formula, symmetry, system, functional, remark, top zone-centre optical mode [cm-1]
monoclinic Pb2Zn2STe2Se, No. 6, -, BEEF-vdW, without LO-TO splitting, 248
rhombohedral MgPb3Se3Te, No. 160, -, GFN1-xTB (tight binding), without LO-TO splitting, 249
Ta2CrMn2Re, C2/m, -, r2SCAN meta-GGA, doubtful; without LO-TO splitting, 380
1T-SiTe2, P-3m1, -1% uniaxial strain along [11-20], r2SCAN+D3(BJ), without LO-TO splitting, 332
Sn7Si, R3m, "+1.5% biaxial strain in the (11-20) plane, other dimensions held", PET-OMAD-S (machine-learned potential), without LO-TO splitting, 298
trigonal Rb2LiAlF6, No. 164, -, r2SCAN meta-GGA, without LO-TO splitting, 708
tetragonal Cs2AgCl7, No. 139, -, DFT-LDA, without LO-TO splitting, 361
tetragonal RuPt, No. 123, -, vdW-DF-cx, without LO-TO splitting, 213
Cs2SeI4, I4/mmm, -, HISS, without LO-TO splitting, 130
rhombohedral Pt4Cu3, No. 146, -, EAM (force field), without LO-TO splitting, 218
tetragonal Cs2HgF5, No. 123, -, HSE06 hybrid DFT, without LO-TO splitting, 444
monoclinic Sr4ZnCdBi4, No. 8, "+3.6% (001) biaxial strain, out-of-plane dimension fixed", DFT (PBEsol), without LO-TO splitting, 141
triclinic Na2AsPS4, No. 1, under uniaxial strain of -1% in the [001] direction, r2SCAN meta-GGA, without LO-TO splitting, 512
tetragonal Ir2InSn, No. 123, -, DFT-LDA, without LO-TO splitting, 204
trigonal BaAg2Se2, No. 164, -, PET-OMAD-S (machine-learned potential), without LO-TO splitting, 162
VCo3Zn2, P4/mmm, -, PET-OMat-S (machine-learned potential), without LO-TO splitting, 276
Sr2Li2MgO2Se2, I4/mmm, -, MACE-MPA-0+D3(BJ) (machine-learned potential), without LO-TO splitting, 576
Cd4Hg2S4TeSe, P1, +3% biaxial strain in the (001) plane, r2SCAN meta-GGA, without LO-TO splitting, 269
Cd2Hg3Te5, R3m, -2% biaxial strain in the (0001) plane, DFT (PBEsol), without LO-TO splitting, 156
SrCaCd2, Fm-3m, on the lattice of SrCaAg2, r2SCAN meta-GGA, without LO-TO splitting, 174
Zn3Sn2SiP6, C2, -, DFT (PBEsol), without LO-TO splitting, 469
ScTiMo4, F-43m, -, HSE06 hybrid DFT, without LO-TO splitting, 334
orthorhombic HgZnSeTe, No. 24, under 8 GPa, Stillinger-Weber (force field), without LO-TO splitting, 331
trigonal Sn2PbSi, No. 156, under 1.5 GPa, HSE06 hybrid DFT, without LO-TO splitting, 432
trigonal Mg2In2Se5, No. 164, -, rev-vdW-DF2, without LO-TO splitting, 288
tetragonal Sc4Zr2Bi2ON, No. 139, -, PET-OMat-S (machine-learned potential), without LO-TO splitting, 455
rhombohedral Al5P3As2, No. 160, -, DFT (PBEsol), without LO-TO splitting, 459
tetragonal ZnIn2SnN4, No. 82, -, N12, without LO-TO splitting, 608
CoNiZn2, P4/mmm, -, DFT-LDA, without LO-TO splitting, 302
hexagonal MgNiP, No. 194, -, DFT (PBEsol), without LO-TO splitting, 413
tetragonal LiAgGa2S4, No. 121, -, HSE06 hybrid DFT, without LO-TO splitting, 382
monoclinic AlTaO4, No. 12, at the lattice parameters of GaTaO4, DFT (PBEsol), without LO-TO splitting, 874